Task: estimate the DD-PBE0 on HSE06 geometries result for copper at the boron position in c-BN (charge -1, spin 1/2, about Cs symmetry, nucleus: B with 4 N at 1.51 to 1.59 Å, 2.58 Å from the atom with the most spin, mean of 2 alike, the lower in isotropic coupling's size of 2 such).
Answer: a_iso(¹¹B) -2.90 MHz, b(¹¹B) (A∥ = a + 2b) 0.99 MHz, ¹¹B quadrupolar coupling constant CQ -0.59 MHz and Voronoi atomic spin population ρ 0.001 electrons